rev-vdW-DF2 predicts that N substituting for one Ir atom 2.2 Å beneath the stepped Ir(211) surface (N does not stay on-site when relaxed) (remark: metastable, as the impurity lies over 1 eV lower away from the site) has a N height above the topmost atoms of the clean surface of -3.19 angstrom, a distance of N from the ideal lattice position of 1.00 angstrom, a N–Ir nearest-neighbour distance of 1.98 angstrom, a N Bader charge of -0.68 e and a largest host-lattice atomic displacement u_max of 0.16 angstrom.

rev-vdW-DF2 gives substitutional N at a site 4.2 Å below the Ru(0001) surface (N does not stay on-site when relaxed) a N height above the topmost atoms of the clean surface of -5.10 angstrom, a distance of N from the ideal lattice position of 1.74 angstrom, a N–Ru nearest-neighbour distance of 1.97 angstrom, a N Bader charge of -0.94 e and a largest host-lattice atomic displacement u_max of 0.13 angstrom.

rev-vdW-DF2 gives the N_Ni defect 1.7 Å beneath the Ni/Si-terminated (111) surface of NiSi (unit cell with b < a < c, N leaves the site during geometry optimization) a N height above the topmost atoms of the clean surface of 0.21 angstrom, a distance of N from the ideal lattice position of 2.01 angstrom, a N–Si nearest-neighbour distance of 1.74 angstrom, a N Bader charge of -2.15 e and a largest host-lattice atomic displacement u_max of 0.72 angstrom.

rev-vdW-DF2 predicts that the transition state for diffusion of N into the ferromagnetic Co(0001) surface (N areal density 2.1 nm⁻², path endpoints: lowest-energy subsurface sites ≤ 2.15 Å and 2.15–4.3 Å deep) has a N height above the topmost atoms of the clean surface of -1.85 angstrom, a N–Co nearest-neighbour distance of 1.71 angstrom, a N Bader charge of -0.92 e and a change in the slab's magnetic moment of -3.0 μB.

rev-vdW-DF2 gives the N adatom on Rh(100) (N at 1.7 at./nm², strongest binding site) a N height above the topmost atoms of the clean surface of 0.77 angstrom, a N–Rh nearest-neighbour distance of 2.02 angstrom and a N Bader charge of -0.75 e.

rev-vdW-DF2 gives substitutional N at a site 4.4 Å below the Mo(110) surface (N does not stay on-site when relaxed) a N height above the topmost atoms of the clean surface of -5.31 angstrom, a distance of N from the ideal lattice position of 1.29 angstrom, a N–Mo nearest-neighbour distance of 2.05 angstrom, a N Bader charge of -1.30 e and a largest host-lattice atomic displacement u_max of 0.19 angstrom.

rev-vdW-DF2 gives N in place of one Cu atom 2.5 Å below the Cu(110) surface (N relaxes off the site) (remark: metastable, as a structure with a displaced host atom lies lower) a N height above the topmost atoms of the clean surface of -3.59 angstrom, a distance of N from the ideal lattice position of 1.63 angstrom, a N–Cu nearest-neighbour distance of 1.90 angstrom, a N Bader charge of -1.02 e and a largest host-lattice atomic displacement u_max of 0.14 angstrom.

rev-vdW-DF2 gives the saddle-point configuration for an inward N hop at the W(110) surface (the most weakly bound atom of an adsorbed layer of 5.3 N atoms/nm² (3 per cell), with the others left on the surface, between its most stable site up to 2.15 Å deep and that 2.15 to 4.3 Å deep) a N height above the topmost atoms of the clean surface of -3.23 angstrom, a N–W nearest-neighbour distance of 1.96 angstrom, a r(N···N) to the closest other N in the layer of 5.15 angstrom and a N Bader charge of -1.42 e.

rev-vdW-DF2 predicts that subsurface N_i in Al3Ta(110) (Al termination) (N coverage of 1.4 atoms/nm², most favorable site at most 2.15 Å beneath the surface) has a N height above the topmost atoms of the clean surface of -2.57 angstrom, a N–Al nearest-neighbour distance of 1.99 angstrom, a N–Ta nearest-neighbour distance of 2.03 angstrom and a N Bader charge of -2.22 e.

rev-vdW-DF2 gives N in place of one Si atom in the top plane of the Si/Ti-terminated C54-TiSi2(131) surface (lattice parameters a < b < c, N moves off the lattice site on relaxation) (remark: metastable, as a structure with a displaced host atom lies lower) a N height above the topmost atoms of the clean surface of 0.78 angstrom, a distance of N from the ideal lattice position of 1.79 angstrom, a N–Ti nearest-neighbour distance of 1.82 angstrom, a N Bader charge of -1.18 e and a largest host-lattice atomic displacement u_max of 0.20 angstrom.

rev-vdW-DF2 gives the saddle-point configuration for an inward N hop at the Pt(111) surface (2.1 nitrogen atoms nm⁻², on the path linking the energetically preferred surface and subsurface (to 2.15 Å depth) positions) a N height above the topmost atoms of the clean surface of 0.23 angstrom, a N–Pt nearest-neighbour distance of 1.89 angstrom and a N Bader charge of -0.64 e.

rev-vdW-DF2 gives one N atom replacing one Si atom 5.1 Å under the Si-terminated (011) face of PtSi (unit cell with b < a < c, N leaves the site during geometry optimization) (remark: a whole plane shifted sideways, so it may depend on the slab's size) a N height above the topmost atoms of the clean surface of -3.05 angstrom, a distance of N from the ideal lattice position of 2.24 angstrom, a N–Si nearest-neighbour distance of 1.74 angstrom, a N–Pt nearest-neighbour distance of 2.06 angstrom, a N Bader charge of -1.71 e and a largest host-lattice atomic displacement u_max of 0.51 angstrom.

rev-vdW-DF2 gives N in place of one Si atom 5.1 Å below the Si/Ti-terminated Ti5Si3(0001) surface a N height above the topmost atoms of the clean surface of -5.22 angstrom, a distance of N from the ideal lattice position of 0.62 angstrom, a N–Ti nearest-neighbour distance of 2.05 angstrom, a N Bader charge of -1.64 e and a largest host-lattice atomic displacement u_max of 0.25 angstrom.